Calculated properties

According to LDA, perovskite SrTiO3 with 4 Ca for Sr in 8 formula units (one quasi-random cell, (001) film at -2% biaxial strain, space group P42mc, pseudocubic axes a ≤ b, single domain at 0 K and fixed strain) (remark: the same calculation in r2SCAN+rVV10 missed its lab check; the perovskite cell's tilts and polarity may come from its cation order; for one orientation of the dopants; the cell is polar, so this may be a frozen ferroelectric's response; omits the quantum motion that keeps real SrTiO3 non-polar) has a mean static permittivity of 56.3, a static permittivity normal to the film of 37.8, a static permittivity along a of 65.6, a static permittivity along b of 65.6 and a static permittivity along c of 37.8. According to PBEsol, In-Ta co-doped m-ZrO2 (P21/c), 12.5 cat% In and 12.5 cat% Ta (fully relaxed, single Zr24In4Ta4O64 SQS) has a mean static permittivity (at fixed strain) of 21.2, a lowest principal static permittivity (at fixed strain) of 17.1, a middle principal static permittivity (at fixed strain) of 22.4 and a highest principal static permittivity (at fixed strain) of 24.0.